Within HSE06-D3(BJ)//r2SCAN+rVV10, the reaction Ru(PhEt)(Et-chd) → Ru(PhEt)* + Et-chd (Ru(PhEt)(Et-chd) = (1-ethyl-1,4-cyclohexadiene)(ethylbenzene)ruthenium) at a full inhibitor layer of acetic acid (bound by AcOH + OH* → C2H3O2* + H2O; 3.4 per nm²) on amorphous SiO2 with 4.1 OH per nm² (1.45 nm² cell) (remark: not checked against measurements; from a constrained structure, not a true saddle; one patch of a glass that a learned potential made; the constraint may raise the top; the slab has a lower form; the true top may be higher) is found to have a TS energy relative to separated reactants of 2.27 eV, a transition-state energy relative to the adsorbed state of 3.12 eV and a transition-state destabilization by the inhibitor (positive if raised), inhibited minus uninhibited surface at their respective best sites of 1.91 eV.